In3Al3N4As2 (Cm) was studied in HSE06, where its D(E) averaged from about 0.4 eV below to about 0.4 eV above E$_{F}$ equals 0.053 states/eV per atom. The (11-20) surface of BaGa5 (P6/mmm) (9.1 Å film) was studied in rev-vdW-DF2 (remark: doubtful: it includes the strain energy of another functional's geometry), where its surface formation energy equals 0.66 J/m^2. A (110) film of BaSrIn (about 14 Å thick, with Ca for the outermost Ba) was studied in r²SCAN, where its D(E) averaged from about 0.2 eV below to about 0.2 eV above E$_{F}$ equals 1.401 states/eV per atom. The (10-11) surface of Au3Ag2In3 (P63/mcm) (11.0 Å film) was studied in r²SCAN, where its average nearest-neighbour interatomic distance equals 2.752 Å, its slab thickness d between the centres of the outermost atoms equals 11.06 Å and its smallest interatomic separation equals 2.701 Å. monoclinic CoBiS$_{2}$ (No. 12) was studied in PBEsol, where its atomic volume equals 19.2 Å^3/atom. Within TM, I substituting for Te (site 5 of 6) in Cd3Zn5Te8 (Pmm2) (1 in 16) (remark: doubtful: it includes the strain energy of another functional's geometry) is found to have a substitutional energy of 0.83 eV. Within HSEsol, a W atom occupying a Ge lattice site in stannite-type CZGS (substitution level 1/4) (remark: doubtful: differences from other cells or methods may come from unequal k-meshes, smearings or other settings) is found to have a highest spin moment of any atom of 1.366 μ_B. Within MACE-MPA-0 (machine-learned potential), the (010) facet of orthorhombic SrS$_{3}$ (strontium trisulfide) (No. 41) (16.1 Å thin film) is found to have a surface formation energy of 0.25 J/m^2. A neutral In-on-Sb antisite in orthorhombic ordered In$_{0.25}$Al$_{0.75}$As$_{0.75}$Sb$_{0.25}$ (No. 38) (32 atoms per supercell) was studied in r²SCAN, where its calculated energy gap between occupied and unoccupied states equals 0.000 eV. tetragonal Mn$_{2}$AlZn (No. 123) was studied in rSCAN (remark: doubtful), where its atomic volume equals 14.1 Å^3/atom. Within PBEsol+DMFT, a neutral vacant Zr site (14-fold site) in trigonal Zr$_{6}$FeSi$_{2}$ (No. 157) (27 atoms per supercell) is found to have a maximum dynamically screened moment of a d shell in the paramagnetic state of 0.374 μ_B and a max. d-shell μ$_{inst}$ of 1.843 μ_B. A Re substitutional in cubic Ag (elemental silver) (No. 225) (substitution level 1/27) was studied in r2SCAN+rVV10, where its spin polarization ratio near the Fermi energy equals -25.48 %. Within r2SCAN+rVV10, a sheet of trigonal Pb$_{2}$Bi$_{2}$S$_{5}$ (No. 164) (layer count 1) is found to have an IP of 6.33 eV. As measured, SiO2 (phase not stated) has a band gap of 9.0 eV (300 K). Within r2SCANh, orthorhombic SiO$_{2}$ (silicon dioxide) (No. 36) is found to have a calculated width of the largest electronic gap close to E$_{F}$ of 7.141 eV and a calculated energy gap between occupied and unoccupied states of 7.141 eV. Within PET-OMAD-S (machine-learned potential), orthorhombic YScGe$_{2}$ (No. 26) is found to have an atomic volume of 20.4 Å^3/atom. Within PBEsol, a Pt atom occupying an Ir lattice site (site 2 of 2) in rhombohedral Mg$_{3}$IrO$_{6}$ (No. 148) (substitution level 1/4) (remark: not the ground state; doubtful: two programs disagree under PBEsol) is found to have a D(E) averaged from about 0.4 eV below to about 0.4 eV above E$_{F}$ of 0.402 states/eV per atom, a cell spin magnetic moment of 6.943 μ_B and a highest spin moment of any atom of 1.070 μ_B.